formula; symmetry; system; theory; computed smallest valence-to-conduction band gap at the same k-point [eV]
CdI2-type HfS2; -; -4.5% uniaxial strain along [11-20], other dimensions held; SOGGA11-X; 4.142
RbTaF6; Fm-3m; +1% uniaxial strain along [111]; evGW0@r2SCAN; 11.98